Calculated properties

Compound; Space group; Theory; Remark; Mixing enthalpy with respect to C2/m ThTi2O6 and C2/m ThZr2O6 [meV/atom]
ThZrTiO6; Cm; HSE06; doubtful: it includes the strain energy of another functional's geometry; 12.75